PdAgAl2 (Fm-3m) | r2SCAN | unscreened plasma energy of free electrons: 7.70 eV | lowest plasmon: 16.38 eV | sunlight absorbed by an opaque piece: 34 % | daylight through a 10 nm film: 23 % | mean interband ε2 from 800 to 2500 nm: 1.4
V7Ga (I4/mmm) | r2SCAN | unscreened plasma energy of free electrons: 3.01 eV | least unscreened plasma energy over polarisations: 2.36 eV | lowest plasmon: 20.06 eV | plasmonic quality −ε1/ε2 at 633 nm: 0.00 | sunlight absorbed by an opaque piece: 39 % | daylight through a 10 nm film: 22 %
CaYMgZn (F-43m) | r2SCAN | unscreened plasma energy of free electrons: 4.38 eV | lowest plasmon: 11.19 eV | plasmonic quality −ε1/ε2 at 633 nm: 0.10 | sunlight absorbed by an opaque piece: 42 % | daylight through a 10 nm film: 34 % | mean interband ε2 from 800 to 2500 nm: 23
LaAg2Zn (Fm-3m) | r2SCAN | unscreened plasma energy of free electrons: 5.09 eV | lowest plasmon: 11.17 eV | plasmonic quality −ε1/ε2 at 633 nm: 0.99 | sunlight absorbed by an opaque piece: 36 % | daylight through a 10 nm film: 42 % | mean interband ε2 from 800 to 2500 nm: 26
CaCuAl (P-62m) | r2SCAN | unscreened plasma energy of free electrons: 4.97 eV | least unscreened plasma energy over polarisations: 4.82 eV | lowest plasmon: 12.66 eV | plasmonic quality −ε1/ε2 at 633 nm: 0.32 | sunlight absorbed by an opaque piece: 35 % | daylight through a 10 nm film: 30 %
Pd6CuSn2 (P4_2/mnm) | r2SCAN | unscreened plasma energy of free electrons: 5.25 eV | least unscreened plasma energy over polarisations: 4.98 eV | plasmonic quality −ε1/ε2 at 633 nm: 0.61 | sunlight absorbed by an opaque piece: 33 % | daylight through a 10 nm film: 35 % | width of hyperbolic range: 0.00 eV
Pd6AgZn (P4/mmm) | r2SCAN | unscreened plasma energy of free electrons: 6.11 eV | least unscreened plasma energy over polarisations: 6.05 eV | plasmonic quality −ε1/ε2 at 633 nm: 0.58 | sunlight absorbed by an opaque piece: 29 % | daylight through a 10 nm film: 26 % | width of hyperbolic range: 0.00 eV
CaPdPtAl2 (P4/nmm) | r2SCAN | unscreened plasma energy of free electrons: 4.85 eV | least unscreened plasma energy over polarisations: 3.98 eV | lowest plasmon: 11.38 eV | plasmonic quality −ε1/ε2 at 633 nm: 1.2 | sunlight absorbed by an opaque piece: 28 % | daylight through a 10 nm film: 38 %